Calculated properties

r²SCAN + Boltzmann transport with a constant relaxation time run on ε-AuSn₂, r²SCAN geometry, a < b < c setting (remark: this method missed its lab check on Hall coefficients for a constant mean free path; the mean Hall coefficient's sign depends on the scattering that is assumed) finished: ordinary weak-field Hall coefficient at 295 K (negative if electron-like) (field along a) = 1.89 ×10⁻¹⁰ m³/C, ordinary weak-field Hall coefficient at 295 K (negative if electron-like) (field along b) = -1.88 ×10⁻¹⁰ m³/C, ordinary weak-field Hall coefficient at 295 K (negative if electron-like) (field along c) = -13.7 ×10⁻¹⁰ m³/C, ordinary weak-field Hall coefficient at 295 K (negative if electron-like) (averaged over directions) = -4.56 ×10⁻¹⁰ m³/C